Calculated properties

crystal & symmetry & case & method & remark & result & expt. \\
\hline
VCrAs₂(010) surface & No. 26 & 6.2 Å film & r2SCAN & - & surface energy 2.27 J m⁻² & - \\
monoclinic NaOH(010) surface & - & 6.8 Å film & SCAN & - & ionisation energy 4.42 eV & - \\
Cs₂SnI₆ double perovskite & - & - & WC & - & calculated E_gap 0.00 eV & - \\
SnGeTi₂O₈ & No. 143 & - & rigid-ion Morse (force field) & - & Debye temperature Θ_D from the average sound velocity 296.9 K & - \\
CdInAlO₄ & No. 160 & V(O)⁰ defect (site 2 of 4), 28-atom cell, from the pure elements & WC & doubtful: it includes the strain energy of another functional's geometry & formation energy 4.11 eV & - \\
M'-YTaO₄ & - & W(Ta) defect, 1 in 4 & PBEsol & doubtful & substitutional energy 3.60 eV & - \\
GeSi₅C₅Sn & No. 146 & B(Si) defect (site 2 of 3), 1 in 10 & r2SCAN & - & substitutional energy 1.64 eV & - \\
PdCrSb₂ & - & film, in (10-10) orientation,, about 7 Å thick, with P for the outermost Sb & PBEsol & - & work function 4.92 eV & - \\
Mg₆GaSb & No. 25 & Si(Sb) defect, 1 in 4 & r2SCAN & - & substitutional energy 0.70 eV & - \\
Ba₂LaNbO₆ & No. 12 & - & PBEsol & - & calculated E_gap 2.98 eV & - \\
Ga₂CO(11-20) surface & No. 156 & 8.3 Å film & PBE & - & work function 5.03 eV & - \\
Al₃InP₂As₂ & No. 6 & - & PBEsol & - & shear modulus (VRH average) 38.83 GPa; VRH Young's modulus 99.24 GPa; formation energy referenced to the Pmn21 phases of In₂PAs and Al₂PAs 8.038 meV atom⁻¹ & - \\
TaSbO5 & Amm2 & V substituting for Sb, 1 in 4 & PBEsol & doubtful: it includes the strain energy of another functional's geometry & substitutional energy -4.63 eV & - \\
Gd₈O₈SeS₃ & No. 164 & - & PBE & - & ρ 7.371 g/cm³; average nearest-neighbor distance 2.434 Å; a 7.759 Å; unit-cell parameter c 6.747 Å; mean nearest-neighbour (NN) distance of selenium for a coordination number of 6 2.964 Å; mean nearest-neighbour (NN) distance of sulfur for a coordination number of 6 2.938 Å & - \\
zincblende GaSb & - & V(Ga)⁰ defect, 32-atom cell, Ga-rich & PBE+D3 & doubtful & formation energy 1.53 eV & - \\
MoWSi₄ & No. 65 & Mo(W)⁰ defect, 36-atom cell & PBEsol & - & electronic density of states near the Fermi level (within about 0.4 eV) 0.123 states/eV per atom & - \\
CdHg₃Te₄ & No. 215 & - & revTPSS & - & volume 35.5 Å³ per atom & - \\
Al2PAs & R3m & Ge substituting for Al (next to 1 As and 3 P), under +4.5% of biaxial strain in the (0001) plane ({111} on the underlying cubic axes), 1 in 14 & PBEsol & - & a 4.119 Å; unit-cell parameter c 18.81 Å; ⟨d_NN⟩ (dopant site, 4-fold coordination) 2.533 Å; atomic volume change ΔΩ/Ω_0 -0.377 % & - \\
wurtzite BP & No. 186 & B(P)⁰ defect, 36-atom cell, P-rich & rVV10 & doubtful: it includes the strain energy of another functional's geometry & formation energy 3.88 eV & - \\
Bi₃TeSe₂ & No. 156 & Cl(Se) defect (site 1 of 4), 25% Cl & LDA & - & calculated electronic gap between occupied and empty levels 0.000 eV & - \\
Mg₃Zn₂O₅(110) surface & No. 139 & 8.5 Å film & r²SCAN+D3(BJ)-ATM & - & EA 2.26 eV & - \\
HfTaSe2Te2 & Pm & S substituting for Se (next to 2 Hf and 1 Ta), 1 in 8 & PBE+D3(BJ) & - & substitutional energy -0.53 eV & - \\
HfSnO₄(010) surface & No. 65 & 3.4 Å film & PBE & - & surface energy 1.92 J m⁻² & - \\
GaS & No. 186 & isolated sheet, 2 layers & r²SCAN+D3(BJ) & - & ionisation energy 6.15 eV & GaS (P63/mmc): ionisation energy 6.5 eV \\